DFT results

monoclinic thallium manganese thorium selenide (Tl$_{2}$Mn$_{2}$ThSe$_{5}$) (C2/m, No. 12), transition: Néel / r2SCAN linear response, mean field / linear-response MFA antiferromagnetic transition temperature T_N: 285 K